Computed values

rearranged bare-surface C54-TiSi2(001) with 5.1 I atoms per nm² adsorbed, removal of one surface atom as TiI(g), A = 1.57 nm² per surface cell by r2SCAN+rVV10 (remark: not checked against measurements; a rebuilt layer, which a real surface needn't reach; an upper bound) → lowest removal energy found among the sites, with any ligands supplied by the surface 6.18 eV
baddeleyite-type HfO2, complex formed by substitutional magnesium on the hafnium site and substitutional scandium on the hafnium site, charge 0, spin 1/2, about C1 symmetry, nucleus: Hf with 7 O at 2.03 to 2.30 Å, 2.3 Å from the atom with the most spin by PBEsol on HSE06 geometries → atomic spin population (Voronoi partitioning) 0.000 electrons
the reaction Ni(CH2CHCH2)2* + O* → Ni(CH2CHCH2)* + CH2CHCH2O* on Ni(111) by harmonic transition-state theory on r2SCAN+rVV10//rev-vdW-DF2 (remark: the same calculation in rev-vdW-DF2 missed its lab check on barriers; the saddle is only one stage's, and another may be higher; DFT didn't follow the whole path) → log10(kf/s⁻¹) at 200 °C, per site at unit coverages -1.7, log10(kf/s⁻¹) at 300 °C, per site at unit coverages 0.9, log10(kf/s⁻¹) at 400 °C, per site at unit coverages 2.8, log10(k_rev/s⁻¹) at 300 °C, per site at unit coverages 5.0
gaseous GaCl2(iPr-amd)⁻, doublet, anion of: dichloro(N,N'-diisopropylacetamidinato)gallium by ωB97X-D3(BJ) → zero point energy (ZPE) 6.718 eV
In-doped Si (Fd-3m, 3.9×10²⁰ cm⁻³, 0.781 at.% substitutional In), neutral dopants on a regular lattice, r2SCAN cell of the dopant-free crystal, SOC off by LAK on r2SCAN geometries (remark: the same calculation in HSE06 missed its lab check; the mass is rough, as the band is strongly mixed) → m*_opt (holes) 0.421 m₀, unscreened free-carrier plasma energy 1.13 eV
rock-salt phase of Al0.67Sc0.33N containing 8.33 at.% Ti (cation basis) and 8.33 at.% C (anion basis), fully relaxed, single Al28Sc16Ti4C4N44 SQS by PBEsol (remark: not checked against measurements) → a-axis lattice constant 4.238 angstrom
wurtzite AlN (P63mc), Ga on Al's site next to a vacancy of Al, net spin 1 μB at charge -2 and 0 μB at charge -3, in a metastable form at charge -2 by DD-r2SCAN → E(-2/-3) - E_VBM 3.41 eV, E_CBM - E(-2/-3) 3.23 eV
bare Cu(111), surface Cu atom (bonded to 9 Cu, and to W of the adsorbate; 0.1 Å below the adsorbate-free surface's top heavy atom; one of 2 alike) beside the adsorbed product of the step W(CO)5* → W(CO)4* + CO* (earlier: W(CO)6 dissociates at its bond to CO), coverage 1.14 per nm² by r2SCAN on r2SCAN+rVV10 geometries (remark: the product may have lower forms) → Cu Bader charge (ground state) -0.09 e, net Bader charge of the core-ionized copper atom, core-hole charge included 0.41 e, range (max − min) of Cu 2p3/2 shifts over like atoms in the initial-state approximation 0.24 eV
H abstraction from adsorbed cyclopentadiene by the Rh(100) surface to form Cp(ads) and H(ads) by rev-vdW-DF2 (remark: this method missed its lab check) → energy barrier for the surface reaction from the adsorbed initial state 0.19 eV, ETS relative to the gas-phase reactant -2.45 eV
HfZrO4 (No. 7), complex formed by substitutional aluminum on the hafnium site and substitutional carbon on the oxygen site, polar orthorhombic phase, alternating Hf/Zr (001) layers, charge state 0, S = 1/2, O site coordinated by 2 Hf and 1 Zr (average distance 2.11 Å), approximately C1 symmetry by PBEsol on HSE06 geometries → sum of Al atomic spin populations 0.01 electrons, sum of C atomic spin populations 0.69 electrons, sum of Hf atomic spin populations 0.02 electrons, sum of O atomic spin populations 0.23 electrons, sum of Zr atomic spin populations 0.04 electrons
elementary step Ir(CH2CHCH2)3* → Ir(CH2CHCH2)2* + CH2CHCH2* over Ir(211) in the presence of 7.7 preadsorbed CO species per nm², lateral cell area: 1.82 nm² by harmonic transition-state theory on RPBE//rev-vdW-DF2 (remark: any barrier to entering the layer is left out; may be too fast, as any rise to the separated fragments isn't counted) → log₁₀ of the reaction probability per gas-surface collision at 300 °C, without blocking by the layer -26.6
abstraction reaction NH2 + Ir(Me-amd)(CO)2 → NH3 + Ir(CH3NC(CH3)NCH2)(CO)2 (gas phase), Me-amd: N,N'-dimethylacetamidinate by r2SCAN-D4//ωB97X-D3(BJ) (remark: the same calculation in ωB97M-V missed its lab check on transition metals' reaction enthalpies) → reaction enthalpy ΔHr (298 K) -83.3 kJ/mol
β-Ga2O3 (C2/m), S on O's site, on the O site with 3 Ga neighbours at a mean 1.91 Å, net spin 0 μB at charge +4 and 1 μB at charge +3, in a metastable form at charge +4 by HISS (remark: it has rearranged away from the named sites; the same atoms are lower as another defect; a lower electronic state was found; one charge is never the lowest (negative U); from an extrapolated curve; such values missed their lab check) → reorganization energy in charge state +3, from the optimized geometry of charge state +4 2.87 eV
bixbyite Y2O3 exposing an adsorbate-free (111) plane, surface Y atom (bonded to 5 O, and to O of the adsorbate; 0.8 Å below the adsorbate-free surface's top heavy atom; one of 2 alike) beside reacted EtOH (split into C2H5O (on Y) and H (on O)), adsorption density 0.52 nm⁻² by r2SCAN on r2SCAN+rVV10 geometries (remark: other products may be lower) → Y Bader charge (ground state) 2.23 e, net Bader charge of the core-ionized yttrium atom, core-hole charge included 2.55 e
the gas-phase abstraction Ir(acac)3 + OH → Ir(CH3C(O)CHC(CH2)O)(acac)2 + H2O, acac: acetylacetonate by ωB97X-D3(BJ) → q_Ir (Hirshfeld, product 1) 0.37 e, r(O–H) for the bond formed in the second product 0.96 angstrom, MBO of the newly formed O–H bond in product 2 1.00, partial atomic charge of oxygen in the second product (Hirshfeld method) -0.33 e
bare W(110) surface, C atom (bonded to 2 H, C and Zn) of intact adsorbed ZnEt2, adsorption density 0.88 nm⁻² by RPBE ΔSCF on r2SCAN+rVV10 geometries (remark: not checked against measurements; at best metastable, as a reacted form is lower) → core-level C 1s binding-energy shift (relative to C bonded to 2 H, C and Zn in gaseous ZnEt2, after adding the adsorbate-free surface's work function) -1.64 eV
amorphous indium zinc oxide with an atomic In:Zn ratio of 1:5, O atom (bonded to 1 In and 3 Zn; 2.79 Å from the defect) at interstitial H (charge +1; as a hydroxyl; nearest metals Zn at 2.3 Å, Zn at 2.4 Å, Zn at 2.5 Å, Zn at 2.5 Å and Zn at 2.8 Å) by r2SCAN (remark: such values missed their lab check; a learned potential made the glass) → C_Q(¹⁷O) -1.80 MHz, quadrupolar asymmetry 0.41
reaction Ru(cyclo[CCHCHCHCH])(Cp)* → Ru(Cp)* + cyclo[CCHCHCHCH]* on Ru(0001) by harmonic transition-state theory on rev-vdW-DF2 (remark: this method missed its lab check on barriers; an adsorbate's ring lies on the surface, and has nearly left its metal) → decadic logarithm of the forward rate coefficient in s⁻¹ at 200 °C 4.9, decadic logarithm of the forward rate coefficient in s⁻¹ at 300 °C 6.3, decadic logarithm of the forward rate coefficient in s⁻¹ at 400 °C 7.4
α-cristobalite SiO2(101) surface with 4.9 single silanol groups per nm², band of the O-H stretch of OH bonded to Hf and O (one mode per cell) at the reacting site after the step O-HfCl3* + H2O2 → O-HfCl2(OOH)* + HCl (earlier: HfCl4 binds at O-H and loses Cl as HCl), A_cell = 1.6 nm² by HSE06-D3(BJ) (remark: not checked against measurements; the product may have lower forms) → IR intensity per cell from the dynamic dipole normal to the surface 55 km/mol
O-doped wurtzite AlN with O on 6.25% of anion sites and charge-compensating vacancies on 2.08% of cation sites, (0001) film at -2% biaxial strain, Al47N45O3 cell, uniform polarization reversal through the layered hexagonal structure by HSE06 on r2SCAN+rVV10 geometries → theoretical electronic band gap (at the transition state) 5.08 eV
bixbyite In2O3 exposing an adsorbate-free (111) plane, surface O atom (bonded to 3 In, and to Xe of the adsorbate; 0.1 Å above the adsorbate-free surface's top heavy atom) beside reacted XeF2 (split into FXe (on O) and F (on In)), adsorption density 0.56 nm⁻² by r2SCAN on r2SCAN+rVV10 geometries (remark: other products may be lower) → O Bader charge (ground state) -1.12 e, net Bader charge of the core-ionized oxygen atom, core-hole charge included -0.75 e
*CH3CH2I → *CH3CHI + *H on Mo(110) predosed with iodine to 5.3 atoms nm⁻², lateral cell area: 1.12 nm² by optB88-vdW//rev-vdW-DF2 (remark: the same calculation in rev-vdW-DF2 missed its lab check on clean surfaces' barriers; the barrier may be too high, as the path starts above the reactants' lowest state; the layer rearranges into a higher form than its reference, and a lower one may exist; the clean surface's value is doubtful) → transition-state destabilization relative to the clean surface, both energies referenced to the gas (positive = less stable) 1.49 eV
alpha-Al2O3 (R-3c), La on Al's site next to Si on Al's site, charge 0, spin 1/2, about C1 symmetry, nucleus: La with 9 O at 2.09 to 2.97 Å, part of the defect, 2.94 Å from the atom with the most spin by DD-PBE0 on HSE06 geometries (remark: this charge is never the stable one; the isotropic part lacks core polarization) → A_iso(¹³⁹La) 37.6 MHz, anisotropic ¹³⁹La hyperfine coupling constant b (A∥ = a + 2b) 4.13 MHz
ferroelectric o-phase (Pca21) ZrO2 (001) layer between two grounded Mo (110) contacts, 8 cation planes thick, bcc Mo strained to fit the film, abrupt single-domain model, polarization counted from cubic fluorite, with 1/2 H added for each outermost cation at its top interface, polarized toward the top interface by r2SCAN+rVV10 (remark: not checked against measurements) → P⊥(mid-film)/P⊥(bulk) 97 %
Cl diffusion along the coincidence interface of Mo(110) with Si-terminated 3C-SiC(111), matched at 6:5 surface cells, rotated by 19.5°, SiC strained by 2.3% and 0.2% by PBEsol (remark: the same calculation in r2SCAN missed its lab check; an idealized interface) → activation energy Q for diffusion parallel to [-111], incl. any defect formation 2.25 eV, activation energy Q for diffusion parallel to [1-12], incl. any defect formation 2.61 eV
Br-doped ZnTe (F-43m, 5.6×10²⁰ cm⁻³, 3.12% of Te sites substituted), neutral dopants in a periodic supercell, lattice constants fixed at the undoped r2SCAN+rVV10 values, without SOC by LAK on r2SCAN geometries (remark: not checked against measurements) → theoretical host bandgap before doping 2.136 eV
In-Ga-Zn oxide (amorphous, 2:1:1 metal atomic ratio), In atom (with a share of the trapped electrons; neighbours O at 2.13, 2.15 and 2.16 Å; nearest metal Ga at 2.64 Å; 1.73 Å from the defect) at an O vacancy with one H 2.3 Å away (charge -1; as H on metal; the missing O was bonded to 1 In and 2 Ga; the metals nearest to the vacant site are Ga at 1.7 Å, In at 1.7 Å, Ga at 2.2 Å, Zn at 3.2 Å and In at 3.2 Å) by r2SCAN (remark: not checked against measurements; a learned potential made the glass; it may ionize in a larger cell; metals trap two of the electrons, and in HSE06 such forms are almost never as stable as charge +1; without the cell's charged background, about 0.2 eV higher per unit of positive charge; with the core hole its sign may differ) → ΔEB(In 1s, initial state) with respect to the pristine-film In average 0.17 eV, initial-state In 1s core-level shift (CLS) from the same atom's binding energy in the pristine structure 0.12 eV
W2C (No. 162), yttrium diffusion by exchange with a vacancy, W-site species + V_W pair, chemical-potential range cut off by elemental precipitation or spontaneous vacancies, stability against other compounds not imposed by RPBE on r2SCAN geometries (remark: the same calculation in r2SCAN missed its lab check; diffusion in real samples may be far faster) → diffusion activation energy at the equilibrium vacancy concentration under W-rich conditions 4.21 eV, diffusion activation energy at the equilibrium vacancy concentration under C-rich conditions 4.16 eV
hydroxylated (0001) face of wurtzite-phase ZnO with bridging OH at an areal density of 5.6 nm⁻², band of the bend of OH bonded to Mo and Zn (mixed with the Mo-O stretch of OH bonded to Mo and Zn; the lower in wavenumber of 2 such; one mode per cell) at the reacting site after the step O-H* + MoO2Cl2 → O-MoO2Cl* + HCl, A_cell = 1.1 nm² by r2SCAN+rVV10 (remark: the slab has an unscreened polarization field; the product may have lower forms) → participation of the named motion in the band 63 %
clean Si0.5Ge0.5(100)-p(2×2) surface with buckled dimers, one impact of a neutral 15 eV Ar atom, perpendicular incidence, aimed at a spot 0.1 Å from the uppermost Si, trajectory missing an Si at 0.9 Å depth by 0.10 Å and an Ge at 3.1 Å depth by 1.97 Å, substrate temperature 0 K, depths below the highest host atom, negative above it by r2SCAN molecular dynamics (remark: one trajectory, not a mean) → kinetic energy (KE) of the substrate atoms at a simulation time of 294.9 fs 3.11 eV, kinetic energy (KE) of the substrate atoms at a simulation time of 504.6 fs 4.77 eV
wurtzite GaN (P63mc), K on Ga's site, charge -1, spin 1/2, about Cs symmetry, nucleus: Ga with 4 N at 1.93 to 1.94 Å, 1.94 Å from the atom with the most spin, mean of 2 alike by r2SCAN on HSE06 geometries → e²qQ/h for ⁶⁹Ga 15.3 MHz, atomic spin population (Voronoi partitioning) -0.009 electrons
F-43m AlAs with [S_As] = 1.4×10²¹ cm⁻³ (6.25% of As sites), neutral dopants on a regular lattice, r2SCAN cell of the dopant-free crystal, SOC off by r2SCAN (remark: the same calculation in HSE06 missed its lab check) → theoretical ΔEg (undoped host, same electron density, jellium background) -0.020 eV, m*_opt (undoped host + jellium, same electron concentration) 0.438 m₀, bare free-carrier plasmon energy of the impurity-free host with the same number of added electrons in jellium 2.07 eV